First-principles data

monoclinic copper zinc fluoride CuZnF<sub>5</sub> [P2<sub>1</sub>/c]
functional: r2SCAN+U
volume per atom: 11.5 Å3/atom

trigonal magnesium ditantalate [P-31m]
functional: DFT-r2SCAN
total magnetic moment per atom: 0.00 μB per atom

orthorhombic calcium silicon nitride [Pca2<sub>1</sub>]
functional: DFT-HSE06
total magnetic moment per atom: 0.00 μB per atom

monoclinic chromium titanium tantalum oxide CrTiTaO<sub>6</sub> [Pc]
functional: r2SCAN+U
bulk modulus B<sub>0</sub>: 217 GPa

NdTiO2N [P212121]
functional: HSE06+D3
formation energy: -2.89 eV per atom

Ni3Ti-type Pd<sub>3</sub>Zr
functional: DFT-r2SCAN
shear modulus of elasticity: 85 GPa
tensile modulus: 221 GPa

hexagonal Rh<sub>3</sub>Ir intermetallic [P6<sub>3</sub>/mmc], (20-21) slab
functional: DFT-r2SCAN
γ<sub>surf</sub>: 2.41 J/m^2

monoclinic niobium nitride Nb<sub>12</sub>N<sub>13</sub> [C2/m]
functional: DFT-r2SCAN
volume per atom: 10.9 Å3/atom

cubic gallium aluminum phosphide Ga<sub>7</sub>AlP<sub>8</sub> [F-43m]
functional: DFT-r2SCAN
total magnetic moment per atom: 0.00 μB per atom

monoclinic strontium calcium orthosilicate [P2<sub>1</sub>/c], (0 0 1) slab
functional: band alignment in G0W0 (on r2SCAN's bands)
remark: about 1.5 eV more on a face of like energy
G0W0 ionization potential of the most stable surface: 6.61 eV
EA (G0W0, most stable surface): -1.11 eV

cubic Ni<sub>2</sub>ZrSn intermetallic [Fm-3m], (1 1 1) slab, spin-paired calculation
functional: DFT-r2SCAN
γ<sub>surf</sub>: 1.74 J/m^2

zircon-type tantalum orthoborate
functional: DFT-HSE06
ε<sub>∞</sub>: 4.47
frequency of the softest optical mode at the Brillouin-zone center: 169 cm⁻¹
highest Γ-point phonon frequency including LO–TO splitting: 1195 cm⁻¹